Simulation summary

| Crystal | Space group | Case | Theory | Result |
|---|---|---|---|---|
| trigonal Bi2Cd3I12 | P-31m | - | DFT (r2SCAN) | shear modulus 5 GPa; Young's modulus 13 GPa |
| cubic Cs2Pb2Se3 | P213 | - | r2SCAN+rVV10 | density 5.97 g/cm³; cohesive energy 3.28 eV/atom |
| orthorhombic Fe14Cu3Al10Si | Pmm2 | - | DFT (r2SCAN) | shear modulus 60 GPa; Young's modulus 157 GPa |
| trigonal Sc2CI2 | P-3m1 | - | r2SCAN+D4 | net moment 0.00 μB per atom |
| Ag2SnCl6 | R-3 | (0001) surface | r2SCAN+rVV10 | surface energy 0.12 J/m² |
| monoclinic barium orthogermanate (Ba2GeO4) | C2/m | - | DFT (r2SCAN) | energy of formation -2.69 eV per atom |
| Ni4Ga3Sn2 | I4/mmm | (001) surface, no spin | DFT (PBEsol) | work function 4.57 eV |
| trigonal LiRu9 | P-3m1 | - | DFT (r2SCAN) | volume 13.7 Å³ per atom |
| rhombohedral Y2Bi12GeRuO24 | R-3 | - | hybrid DFT (HSE06) | calculated band gap with spin-orbit coupling 1.88 eV |
| hexagonal SrPtO3 | P63cm | - | DFT (r2SCAN) | net moment 0.00 μB per atom |
| keithconnite (Pd20Te7) | - | (01-12)-oriented surface | DFT (r2SCAN) | work function 4.74 eV |
| rhombohedral Ti3O2N2(0001) surface | R-3m | - | DFT (r2SCAN) | work function 5.49 eV |